First-principles data

According to hybrid DFT (HSE06), ordered BeSe0.375S0.625 (P-4, tetragonal) has an atomic volume of 15.3 Å^3/atom.

According to the study of doping limits (r2SCAN+rVV10, against HSE06's band edges), CsDyCdS3 (Cmcm, orthorhombic) has a CBM energy minus n-type Fermi-level pinning energy of 0.98 eV, a p-type Fermi level limit above Ev of 0.41 eV and a larger of the n-type and p-type doping limits of 0.98 eV.